rev-vdW-DF2//r2SCAN+rVV10 run on amorphous SiO2 with 4.1×10¹⁴ OH/cm², MoCl5 adsorbed on a full inhibitor layer of (dimethylamino)dimethyl(3,3,3-trifluoropropyl)silane (bound by SiMe2(C2H4CF3)(NMe2) + H* → SiC5H10F3* + C2H7N; 2.1 per nm²), 1.45 nm² periodic slab model (remark: not checked against measurements; one patch of a glass that a learned potential made; the slab has a lower form) finished: energy change on adsorption of the intact molecule (negative if bound) = -0.50 eV
optB88-vdW//r2SCAN+rVV10 run on amorphous HfO2 with 6.7×10¹⁴ OH/cm², diethylzinc adsorbed on a full inhibitor layer of aniline (bound by aniline + OH* → C6H6N* + H2O; 4.2 per nm²), less one molecule per cell,, 1.19 nm² periodic slab model (remark: not checked against measurements; one patch of a glass that a learned potential made) finished: energy change on adsorption of the intact molecule (negative if bound) = -0.82 eV
r2SCAN+rVV10 run on clean TiN(100), MoCl5 adsorbed on a full inhibitor layer of isopropanol (bound by iPrOH → C3H7O* + ½ H2; 5.0 per nm²), less one molecule per cell,, 1.78 nm² periodic slab model (remark: not checked against measurements) finished: energy change on adsorption of the intact molecule (negative if bound) = -3.96 eV